Simulation summary

[rev-vdW-DF2//r²SCAN+rVV10] amorphous HfO2 film surface with an areal OH density of 6.7/nm², reaction O-H* + Hf(NMe2)4 → O-Hf(NMe2)3* + HNMe2 (Hf(NMe2)4 = tetrakis(dimethylamido)hafnium) at a full inhibitor layer of butyl(dimethylamino)dimethylsilane (bound by SiMe2(nBu)(NMe2) + H* → SiC6H15* + C2H7N; 2.5 per nm²), less one molecule per cell,, 1.19 nm² of surface per supercell (remark: not checked against measurements; one patch of a glass that a learned potential made): transition-state energy referenced to the reactants at infinite separation = -0.37 eV, reaction barrier from the adsorbed state = 0.05 eV, E_TS(inhibited) − E_TS(uninhibited), each at its best site = 1.30 eV, reaction energy from the separated reactants to the adsorbed products = -1.15 eV, reaction energy between isolated reactants and isolated products = -1.07 eV
[r²SCAN+rVV10] clean W(110) surface, reaction SiH3(NiPr2) → SiH2(NiPr2)* + H* (SiH3(NiPr2) = (diisopropylamino)silane) at a full inhibitor layer of aniline (bound by aniline → C6H6N* + ½ H2; 2.7 per nm²), less one molecule per cell,, 1.48 nm² of surface per supercell (remark: not checked against measurements): transition-state energy referenced to the reactants at infinite separation = -3.69 eV, reaction barrier from the adsorbed state = 0.17 eV, reaction energy from the separated reactants to the adsorbed products = -3.81 eV
[optB88-vdW//r²SCAN+rVV10] clean Ru(10-10) surface, reaction MoOCl4 → MoCl4* + O*, 0.92 nm² of surface per supercell (remark: r2SCAN+rVV10 missed its lab check on barriers; a higher saddle may lie on the way; its electronic state is in doubt; r2SCAN+rVV10's magnetism here may be an artefact): transition-state energy referenced to the reactants at infinite separation = -5.15 eV
[r²SCAN+rVV10] a-Si3N4 with 4.3 F/nm² and 4.3 NH/nm², reaction N-H* + Ru(EtCp)2 → N-Ru(EtCp)* + EtCpH (Ru(EtCp)2 = bis(ethylcyclopentadienyl)ruthenium), 1.16 nm² of surface per supercell (remark: this method missed its lab check on barriers; its edge-sharing tetrahedra may be unusually reactive; one patch of a glass that a learned potential made; the slab has a lower form): transition-state energy referenced to the reactants at infinite separation = 1.68 eV
[rev-vdW-DF2//r²SCAN+rVV10] clean Ir(111) surface, reaction Ru(tmm)(CO)3 → C7H5O3Ru* + H* (by C-H scission; Ru(tmm)(CO)3 = tricarbonyl(trimethylenemethane)ruthenium) at a full inhibitor layer of (dimethylamino)trimethylsilane (bound by SiMe3(NMe2) → SiC5H14N* + ½ H2; 1.9 per nm²), less one molecule per cell,, 1.59 nm² of surface per supercell (remark: not checked against measurements; other bonds change too): transition-state energy referenced to the reactants at infinite separation = -3.11 eV, E_TS(inhibited) − E_TS(uninhibited), each at its best site = -0.83 eV, reaction energy from the separated reactants to the adsorbed products = -3.52 eV
[rev-vdW-DF2//r²SCAN+rVV10] clean Cu(110) surface, reaction [C4H9S]* + HfCl4 → Cl* + [C4H9S]HfCl3 at a full inhibitor layer of butanethiol (bound by BuSH → C4H9S* + ½ H2; 5.6 per nm²), less one molecule per cell,, 1.08 nm² of surface per supercell (remark: not checked against measurements; from a constrained structure, not a true saddle; the products lie above the transition state; the top may be a constrained point on the way into the layer): transition-state energy referenced to the reactants at infinite separation = 0.33 eV
[r²SCAN+rVV10] clean (100) surface of TiN, reaction [C2H4S2]H* + Ru(EtCp)2 → [C2H4S2]Ru(EtCp)* + EtCpH (Ru(EtCp)2 = bis(ethylcyclopentadienyl)ruthenium) at a full inhibitor layer of 1,2-ethanedithiol (bound by ethanedithiol → C2H5S2* + ½ H2; 3.4 per nm²), 1.78 nm² of surface per supercell (remark: not checked against measurements; an unconfirmed saddle; other bonds change too; the reference layer relaxed to a lower form): transition-state energy referenced to the reactants at infinite separation = 1.75 eV, reaction barrier from the adsorbed state = 2.62 eV
[optB88-vdW//r²SCAN+rVV10] Si0.5Ge0.5(100) with Si–Ge dimers each carrying OH on the Si and H on the Ge, the OH alternating sides along the row, reaction Ge-H* + MoCl5 → Ge-MoCl4* + HCl at a full inhibitor layer of (dimethylamino)trimethylsilane (bound by SiMe3(NMe2) + H* → SiC3H9* + C2H7N; 3.3 per nm²), less one molecule per cell,, 1.22 nm² of surface per supercell (remark: not checked against measurements; an electron may have moved between the precursor and the surface; from a constrained structure, not a true saddle; one random arrangement of the alloy): transition-state energy referenced to the reactants at infinite separation = 0.58 eV, reaction barrier from the adsorbed state = 1.89 eV, E_TS(inhibited) − E_TS(uninhibited), each at its best site = 1.37 eV